ordered Sc₀.₅Ga₀.₅N (C2/m), (010) slab, 4.6 Å thick layer
functional: PET-OMAD-S (machine-learned potential)
remark: doubtful: the cell's symmetry or starting geometry may have kept it from a lower structure
E_surf: 2.57 J/m^2